Calculated properties

compound; symmetry; system; functional; remark; result
TiCuZnAl; Pmmm; constrained to the TiAuZnAl lattice; HSE06; -; "density of states within about 0.2 eV of the Fermi level 0.617 states/eV per atom; mean Fermi velocity 4.118 10⁵ m/s"
V3C2N; Immm; +0.5% (001) biaxial strain; PBEsol; -; "density of states within about 0.2 eV of the Fermi level 0.615 states/eV per atom; energy relative to the unstrained cell 0.887 meV/atom; mean in-plane stress, positive in tension 3.328 GPa"
Cu5InTe; P4/mmm; constrained to the Ni5InTe lattice; optB86b-vdW; -; density of states within about 0.2 eV of the Fermi level 0.263 states/eV per atom
Zr2TiNbN4; P3m1; -; PBEsol; -; "density of states within about 0.2 eV of the Fermi level 0.403 states/eV per atom; shear modulus (Hill average) 153.1 GPa; Young's modulus (Hill average) 389.4 GPa; elastic constant C11 522.3 GPa; elastic constant C12 160.0 GPa; elastic constant C13 155.6 GPa"
FeCuN; P4/nmm; 4 GPa; PBEsol; -; "density of states within about 0.2 eV of the Fermi level 0.792 states/eV per atom; spin polarisation near the Fermi level -47.05 %; largest spin moment on one atom 1.716 μB"
PtPd5; P-6m2; constrained to the PtAg5 lattice; HISS; -; density of states within about 0.2 eV of the Fermi level 1.663 states/eV per atom
TiPt2Cu; I4/mmm; -; HSE06; -; "density of states within about 0.2 eV of the Fermi level 0.353 states/eV per atom; mean Fermi velocity 6.066 10⁵ m/s; shear modulus (Hill average) 98.07 GPa; Young's modulus (Hill average) 257.0 GPa; elastic constant C11 303.9 GPa; elastic constant C12 188.1 GPa"
Cd4SeTe3; Cmmm; -; r2SCAN+SOC; -; density of states within about 0.2 eV of the Fermi level 0.349 states/eV per atom
Ni2Zn2Ge; P-3m1; -; MS2; -; density of states within about 0.2 eV of the Fermi level 0.429 states/eV per atom
ZrRhCuSi2; I-4m2; -; PBEsol; -; "density of states within about 0.2 eV of the Fermi level 0.486 states/eV per atom; shear modulus (Hill average) 76.24 GPa; Young's modulus (Hill average) 200.7 GPa; elastic constant C11 234.5 GPa; elastic constant C12 142.5 GPa; elastic constant C13 148.1 GPa"
Hf3TiCN3; P3m1; -; AM05; -; density of states within about 0.2 eV of the Fermi level 0.277 states/eV per atom
RuAl7; P4/mmm; -; r2SCAN+SOC; -; density of states within about 0.2 eV of the Fermi level 0.380 states/eV per atom
Pt2Cu3; C2/m; -; r2SCAN; -; "density of states within about 0.2 eV of the Fermi level 0.509 states/eV per atom; Drude plasma energy (mean over directions) 5.064 eV; resistivity times mean free path, ρλ (mean over directions) 11.54 10⁻¹⁶ Ω m²"
tetradymite-type Hf2PTe2; R-3m; -; LDA; -; density of states within about 0.2 eV of the Fermi level 0.357 states/eV per atom
Y2Ni2Ga; Immm; +1.5% (001) biaxial strain; HSE06; -; "density of states within about 0.2 eV of the Fermi level 0.463 states/eV per atom; energy relative to the unstrained cell 4.594 meV/atom; mean in-plane stress, positive in tension 2.585 GPa"
Au3Pd; P63/mmc; -; vdW-DF3-opt1; -; density of states within about 0.2 eV of the Fermi level 0.316 states/eV per atom
CaLuRh2; P4/mmm; -; PBEsol; doubtful; "density of states within about 0.2 eV of the Fermi level 0.384 states/eV per atom; mean Fermi velocity 6.473 10⁵ m/s"
Cd4SnTe5; Immm; -; r2SCAN+SOC; -; density of states within about 0.2 eV of the Fermi level 0.165 states/eV per atom
TiVNb6; P4/mmm; constrained to the TiVMo6 lattice; HISS+SOC; -; density of states within about 0.2 eV of the Fermi level 1.106 states/eV per atom
HfMnAu4; P4/mmm; 8 GPa; HSE12s; -; "density of states within about 0.2 eV of the Fermi level 0.257 states/eV per atom; spin polarisation near the Fermi level 16.90 %; largest spin moment on one atom 4.568 μB"
Zr3AgZn2; P4/mmm; -0.8% (001) biaxial strain; PBEsol; -; "density of states within about 0.2 eV of the Fermi level 0.661 states/eV per atom; energy relative to the unstrained cell 0.315 meV/atom; mean in-plane stress, positive in tension 0.064 GPa"
Ca2AlSi; Amm2; -; optB88-vdW; -; "density of states within about 0.2 eV of the Fermi level 0.348 states/eV per atom; mean Fermi velocity 3.929 10⁵ m/s"
ZrZnGa; F-43m; constrained to the ZrCuGa lattice; PBEsol; -; "density of states within about 0.2 eV of the Fermi level 0.494 states/eV per atom; mean Fermi velocity 5.132 10⁵ m/s; Drude plasma energy (mean over directions) 4.533 eV; resistivity times mean free path, ρλ (mean over directions) 12.69 10⁻¹⁶ Ω m²"
Ta2W2Ag; I4/mmm; -; vdW-DF2; doubtful: it relaxed to a cell whose proportions differ from the given one's by over 8%; density of states within about 0.2 eV of the Fermi level 1.023 states/eV per atom
BaSrCu2Ga2; P-3m1; constrained to the BaSrPd2Ga2 lattice; LDA; doubtful: it relaxed to a cell whose proportions differ from the given one's by over 8%; density of states within about 0.2 eV of the Fermi level 0.828 states/eV per atom
LiO8; C2; ε_biax = -2.4% in the (001) plane, all other strains zero; HSE06; doubtful: the k-mesh, or the interpolation on it, may be too coarse; density of states within about 0.2 eV of the Fermi level 0.181 states/eV per atom
CuPtAg4; C2/m; -; HISS; -; density of states within about 0.2 eV of the Fermi level 0.248 states/eV per atom
RuB2-type OsB2; -; -; WC; -; density of states within about 0.2 eV of the Fermi level 0.203 states/eV per atom
B2 PdCu; -; -1.5% (111) biaxial strain; TM; -; "density of states within about 0.2 eV of the Fermi level 0.905 states/eV per atom; mean Fermi velocity 3.263 10⁵ m/s; energy relative to the unstrained cell 7.783 meV/atom; mean in-plane stress, positive in tension -5.856 GPa"
Mg6AuAg; I4/mmm; -; WC; -; density of states within about 0.2 eV of the Fermi level 0.321 states/eV per atom
Ta2WReP4; P-6m2; -; HSE06; -; density of states within about 0.2 eV of the Fermi level 0.374 states/eV per atom
Nb2Mo4IrAl; Pm; -; PBEsol; -; "density of states within about 0.2 eV of the Fermi level 1.142 states/eV per atom; shear modulus (Hill average) 96.57 GPa; Young's modulus (Hill average) 256.1 GPa; Poisson's ratio (Hill average) 0.326; longitudinal speed of sound in a polycrystal 5.964 km/s; transverse speed of sound in a polycrystal 3.031 km/s"